Computed values

RbFePBr in #9 (under uniaxial strain of +2% in the [001] direction) was studied in DFT (r2SCAN) (remark: doubtful), where its theoretical energy band gap equals 0.0 eV.
Ni2CuSn in Pmm2 (on the lattice of Ag2CuSn) was studied in DFT (PBEsol), where its theoretical energy band gap equals 0.0 eV.
Ga₃Al₃P₅As in #25 (under uniaxial strain of +0.5% in the [100] direction) was studied in DFT (PBE), where its theoretical energy band gap equals 1.4 eV.
Fe₈Co₇Ni in #123 (pressurized to 9 GPa) was studied in DFT (PBEsol) (remark: doubtful), where its theoretical energy band gap equals 0.0 eV.
Within vdW-DF-cx, SrAl2 in Fd-3m (on the lattice of CaAl2) is found to have a theoretical energy band gap of 0.0 eV.
Within hybrid DFT (HSE06), HfSiC₂ in #156 is found to have a theoretical energy band gap of 1.0 eV.
Within B3LYP, BaAg2ZrTe4 in Cmm2 (+1% uniaxial strain along [010]) is found to have a theoretical energy band gap of 2.4 eV.
Pb₆S₅Se in #164 ((0001) in-plane biaxial strain of +1.5%) was studied in DFT (PBE), where its theoretical energy band gap equals 0.4 eV.